Simulation summary

When a Σ13(320) grain boundary in Rh with S at interstitial site 1, Si at the roomy substitutional site and S at the tight substitutional site is calculated with r²SCAN (VASP, on a learned potential's structure, mesh ang: 32), the segregation energy per defect is -1.12 eV and the boundary energy is -0.507 J/m².

We ran OrbMol (a learned potential, on PBE0 structures) on the pathway for AlF insertion into the H3Ge-SH bond and found that its binding energy of the complex is 16.98 kJ/mol, its insertion barrier is 87.32 kJ/mol and its reaction energy is -137.10 kJ/mol.